1. Zn3CdPt3Li (P-4m2): GGA-PBEsol lattice constant a 3.774 Å, lattice constant c 8.161 Å
2. Al2GaInP4 (P-42m): GGA-PBE lattice constant a 5.622 Å, lattice constant c 5.599 Å
3. AlGaN2 (P3m1), Si_Al center (site 2 of 3), 1 in every 12 substituted: r²SCAN lattice constant a 3.148 Å, lattice constant c 15.31 Å, mean distance from the doped site to its 4 nearest neighbours 1.799 Å, change in volume per atom 0.319 %
4. Ge4STe3 (Cm), Ga_Ge center (site 1 of 3), 12.5% Ga doping: r²SCAN lattice constant a 11.86 Å, lattice constant b 8.099 Å, lattice constant c 4.429 Å, mean distance from the doped site to its nearest neighbour 2.541 Å, change in volume per atom -0.766 %
5. CoNi2Si6 (Immm): GGA-PBE lattice constant a 3.817 Å, lattice constant b 5.401 Å, lattice constant c 11.43 Å, density 4.861 g/cm³, mean distance to the nearest neighbour 2.324 Å, shortest distance between two atoms 2.316 Å
6. Cu2TiMg (P4/mmm): GGA-PBE lattice constant a 3.100 Å, lattice constant c 6.319 Å, density 5.447 g/cm³, mean distance to the nearest neighbour 2.664 Å, shortest distance between two atoms 2.624 Å
7. HfZr2TiN4 (P2/m), Mo substituting for Zr (site 2 of 2), 1 in 8: r²SCAN lattice constant a 5.446 Å, lattice constant b 3.170 Å, lattice constant c 5.520 Å, mean distance from the doped site to its 6 nearest neighbours 2.287 Å, change in volume per atom -1.075 %
8. LaCI (C2/m): PBE+D3(BJ) lattice constant a 7.570 Å, lattice constant b 4.121 Å, lattice constant c 10.71 Å, density 5.533 g/cm³, mean distance to the nearest neighbour 2.358 Å, β of the conventional cell 93.58 °